At the r²SCAN with semicore states level, an O atom (bonded to 2 Ga and 2 Zn at 1.84 to 2.24 Å) in a-InGaZnO4 cooled at a rate of 270 × 10¹² K/s (quenched sample no. 3, free of defects) (remark: such values missed their lab check; a learned potential made the glass) shows a ¹⁷O C_Q of -2.99 MHz.
According to DD-PBE0 on HSE06 geometries, a F–Al defect pair (F_i–Al_Si) in alpha-quartz SiO2 (charge +1, spin 1/2, about C1 symmetry, nucleus: O with 1 Si at 1.66 Å and 1 Al at 1.74 Å, with the most spin) (remark: a lower, rearranged state exists; HSE06, which gave the structure, may spread the hole too far; the sign means little, as η is near 1) has a quadrupolar coupling constant χ of oxygen-17 of -12.0 MHz.